{"formula": "Ca2RhGa", "sg": "R3m", "xc": "r²SCAN+rVV10", "nearest neighbours (Rh–Ga) [Å]": 2.43, "nearest neighbours (Ca–Rh) [Å]": 3.09, "nearest neighbours (Ca–Ga) [Å]": 3.10}